Calculations on tetragonal MnNi<sub>4</sub> (I4/m, No. 87) with r2SCAN yield a crystallographic density D<sub>x</sub> of 8.66 g/cm3, an E<sub>compound</sub> − E<sub>competing</sub> phases of 54 meV/atom, a cohesive energy of 4.48 eV atom⁻¹ and a density of states at the Fermi energy of 0.73 per eV per atom.
Calculations on marcasite iron disulfide with HSE06 yield a theoretical E<sub>g</sub> of 2.24 eV.
With r2SCAN, we obtain for a (310)-oriented surface of tetragonal Zr<sub>2</sub>Co<sub>2</sub>In (P4/mbm, No. 127) a surface energy σ of 1.82 J/m2.
Calculations on orthorhombic Mg<sub>4</sub>Te<sub>3</sub>Se (Pmn2<sub>1</sub>, No. 31) with HSE06 yield a theoretical E<sub>g</sub> of 3.27 eV.
Calculations on monoclinic SiPN<sub>3</sub> (P2<sub>1</sub>, No. 4) with HSE06 yield a band strength A of the most intense infrared absorption with the HSE06 hybrid functional of 1609 km/mol per formula unit, a ΣI_IR/V (all modes, HSE06) of 130.40 km/mol per Å³, a fraction of the total IR intensity in the strongest line (HSE06) of 22 % and a frequency of the highest optical mode at Γ calculated with the HSE06 hybrid functional, neglecting LO–TO splitting of 1350 cm-1.
Calculations on cubic Cu<sub>6</sub>ZnSi (Fm-3m, No. 225) with r2SCAN yield a K<sub>0</sub> of 159 GPa.
With r2SCAN, we obtain for monoclinic YCuSn<sub>2</sub> (P2<sub>1</sub>/m, No. 11) a formation energy of -0.42 eV atom⁻¹.
Calculations on triclinic LiV<sub>4</sub>O<sub>5</sub>F<sub>7</sub> (P1, No. 1) with r2SCAN+U yield a crystallographic density D<sub>x</sub> of 3.60 g/cm3 and an E<sub>compound</sub> − E<sub>competing</sub> phases of 68 meV/atom.